{"formula": "gas-phase dissociative ionization e⁻ + Mo(NtBu)(OH) → Mo(NtBu)⁺ + OH + 2 e⁻", "xc": "ωB97M-V//ωB97X-D3(BJ)", "remark": "not checked against measurements", "thermochemical onset at 0 K [eV]": 11.01}
{"formula": "gas-phase DEA reaction TeBr3 + e⁻ → TeBr2⁻ + Br", "xc": "B2GP-PLYP-D3(BJ)//ωB97X-D3(BJ)", "remark": "not checked against measurements", "thermochemical onset at 0 K [eV]": -1.60}
{"formula": "dissociative attachment process e + NiCl2(OH2) → Cl⁻ + NiCl(OH2) in the gas phase", "xc": "r²SCAN-D4//ωB97X-D3(BJ)", "remark": "not checked against measurements", "thermochemical onset at 0 K [eV]": 0.10}
{"formula": "gas-phase formation of the bare Ti⁺ ion via e⁻ + Ti(OH) → Ti⁺ + OH + 2e⁻", "xc": "r²SCAN-D4//ωB97X-D3(BJ)", "remark": "not checked against measurements; a ground state's spin is unsure", "thermochemical onset at 0 K [eV]": 11.25}
{"formula": "the gas-phase dissociative electron attachment e⁻ + Ge(allyl)Me3 → GeMe3 + allyl⁻", "xc": "r²SCAN-D4//ωB97X-D3(BJ)", "remark": "not checked against measurements", "thermochemical onset at 0 K [eV]": 2.13}
{"formula": "the gas-phase dissociative ionization e⁻ + InH(OH) → In(OH)⁺ + H + 2 e⁻", "xc": "PBE0-D3(BJ)//ωB97X-D3(BJ)", "remark": "not checked against measurements", "thermochemical onset at 0 K [eV]": 9.85}
{"formula": "gas-phase dissociative ionization e⁻ + SiH(OEt)3 → SiH(OEt)2⁺ + OEt + 2 e⁻", "xc": "B2GP-PLYP-D3(BJ)//ωB97X-D3(BJ)", "remark": "not checked against measurements; a structure keeps a stray imaginary mode", "thermochemical onset at 0 K [eV]": 11.28}
{"formula": "the gas-phase dissociative ionization e⁻ + SnMe3(NC4H8) → SnMe3⁺ + NC4H8 + 2 e⁻", "case": "ligand: pyrrolidino", "xc": "PBE0-D3(BJ)//ωB97X-D3(BJ)", "remark": "not checked against measurements", "thermochemical onset at 0 K [eV]": 8.83}
{"formula": "electron-induced dipolar dissociation of gaseous VO2(OH) into O⁻ and VO(OH)⁺", "xc": "PBE0-D3(BJ)//ωB97X-D3(BJ)", "remark": "not checked against measurements", "thermochemical onset at 0 K [eV]": 12.10}
{"formula": "gas-phase dissociative electron capture by [GeF4(thf)] producing F⁻ and neutral [GeF3(thf)]", "case": "thf: tetrahydrofuran", "xc": "PBE0-D3(BJ)//ωB97X-D3(BJ)", "remark": "not checked against measurements", "thermochemical onset at 0 K [eV]": 1.86}
{"formula": "gas-phase dissociative electron attachment e⁻ + SnEt2 → SnEt⁻ + C2H5", "xc": "CCSD(T)//ωB97X-D3(BJ)", "remark": "not checked against measurements", "thermochemical onset at 0 K [eV]": 1.22}
{"formula": "electron-induced dipolar dissociation of gaseous AlH(PH3) into H⁻ and Al(PH3)⁺", "xc": "CCSD(T)//ωB97X-D3(BJ)", "remark": "not checked against measurements", "thermochemical onset at 0 K [eV]": 7.69}
{"formula": "gas-phase dissociative electron attachment e⁻ + GaMe2(OEt) → GaMe2 + OEt⁻", "xc": "CCSD(T)//ωB97X-D3(BJ)", "remark": "not checked against measurements", "thermochemical onset at 0 K [eV]": 2.57}
{"formula": "AsH3⁺ + SnH2 + 2e⁻ fragmentation channel of gas-phase SnH2(AsH3) under electron impact", "xc": "PBE0-D3(BJ)//ωB97X-D3(BJ)", "remark": "not checked against measurements", "thermochemical onset at 0 K [eV]": 10.29}
{"formula": "the gas-phase ion-pair formation e⁻ + SiCl(OH)3 → Si(OH)3⁺ + Cl⁻ + e⁻", "xc": "B2GP-PLYP-D3(BJ)//ωB97X-D3(BJ)", "remark": "not checked against measurements", "thermochemical onset at 0 K [eV]": 8.17}
{"formula": "gas-phase dissociative ionization e⁻ + ReO2(NMe2) → ReO2⁺ + NMe2 + 2 e⁻", "xc": "ωB97M-V//ωB97X-D3(BJ)", "remark": "not checked against measurements; a ground state's spin is unsure", "thermochemical onset at 0 K [eV]": 13.79}
{"formula": "the gas-phase dissociative electron attachment e⁻ + Te(CF3) → Te⁻ + CF3", "xc": "PBE0-D3(BJ)//ωB97X-D3(BJ)", "remark": "not checked against measurements", "thermochemical onset at 0 K [eV]": 0.19}
{"formula": "dissociative attachment process e + RuOBr3 → O⁻ + RuBr3 in the gas phase", "xc": "CCSD(T)//ωB97X-D3(BJ)", "remark": "not checked against measurements; some of this molecule's thresholds have a large triples correction", "thermochemical onset at 0 K [eV]": 2.96}
{"formula": "gas-phase dissociative electron attachment e⁻ + TaF4(OiPr) → TaF3(OiPr)⁻ + F", "xc": "ωB97M-V//ωB97X-D3(BJ)", "remark": "not checked against measurements", "thermochemical onset at 0 K [eV]": 4.57}
{"formula": "gas-phase dissociative electron attachment e⁻ + AlMe2(NMe2) → AlMe(NMe2) + CH3⁻", "xc": "B2GP-PLYP-D3(BJ)//ωB97X-D3(BJ)", "remark": "not checked against measurements", "thermochemical onset at 0 K [eV]": 3.54}
{"formula": "electron-induced dipolar dissociation of gaseous SbFBr into Br⁻ and SbF⁺", "xc": "r²SCAN-D4//ωB97X-D3(BJ)", "remark": "not checked against measurements", "thermochemical onset at 0 K [eV]": 8.30}
{"formula": "gas-phase DEA reaction WFCl5 + e⁻ → WCl5⁻ + F", "xc": "B2GP-PLYP-D3(BJ)//ωB97X-D3(BJ)", "remark": "not checked against measurements", "thermochemical onset at 0 K [eV]": 0.60}
{"formula": "dissociative attachment process e + GeOF → F⁻ + GeO in the gas phase", "xc": "r²SCAN-D4//ωB97X-D3(BJ)", "remark": "not checked against measurements", "thermochemical onset at 0 K [eV]": -0.44}
{"formula": "gas-phase dissociative electron attachment e⁻ + AlCl2(SMe) → AlCl(SMe) + Cl⁻", "xc": "PBE0-D3(BJ)//ωB97X-D3(BJ)", "remark": "not checked against measurements", "thermochemical onset at 0 K [eV]": 1.35}
{"formula": "gas-phase dissociative ionization e⁻ + RuMe2 → RuMe⁺ + CH3 + 2 e⁻", "xc": "r²SCAN-D4//ωB97X-D3(BJ)", "remark": "not checked against measurements; a ground state's spin is unsure", "thermochemical onset at 0 K [eV]": 9.76}
{"formula": "gas-phase dissociative electron attachment e⁻ + SiMe2(OiPr) → SiMe2 + OiPr⁻", "xc": "ωB97M-V//ωB97X-D3(BJ)", "remark": "not checked against measurements", "thermochemical onset at 0 K [eV]": 1.95}
{"formula": "the gas-phase dissociative electron attachment e⁻ + AlBrI2 → AlBrI⁻ + I", "xc": "B2GP-PLYP-D3(BJ)//ωB97X-D3(BJ)", "remark": "not checked against measurements", "thermochemical onset at 0 K [eV]": 0.87}
{"formula": "the gas-phase dissociative ionization e⁻ + InH3(NH3) → InH3 + NH3⁺ + 2 e⁻", "xc": "PBE0-D3(BJ)//ωB97X-D3(BJ)", "remark": "not checked against measurements", "thermochemical onset at 0 K [eV]": 10.73}
{"formula": "gas-phase DEA reaction WI6 + e⁻ → WI5⁻ + I", "xc": "B2GP-PLYP-D3(BJ)//ωB97X-D3(BJ)", "remark": "not checked against measurements; the neutral has a lower form", "thermochemical onset at 0 K [eV]": -2.17}
{"formula": "the gas-phase dissociative ionization e⁻ + Sb(SiMe3)2 → Sb(SiMe3) + SiMe3⁺ + 2 e⁻", "xc": "B2GP-PLYP-D3(BJ)//ωB97X-D3(BJ)", "remark": "not checked against measurements", "thermochemical onset at 0 K [eV]": 8.71}
{"formula": "the gas-phase ion-pair formation e⁻ + HfCl2(NH2)2 → HfCl2(NH2)⁺ + NH2⁻ + e⁻", "xc": "PBE0-D3(BJ)//ωB97X-D3(BJ)", "remark": "not checked against measurements", "thermochemical onset at 0 K [eV]": 11.04}
{"formula": "dissociative attachment process e + CH2FCHF2 → F⁻ + CH2FCHF in the gas phase", "case": "parent molecule: 1,1,2-trifluoroethane", "xc": "CCSD(T)//ωB97X-D3(BJ)", "remark": "not checked against measurements", "thermochemical onset at 0 K [eV]": 1.73}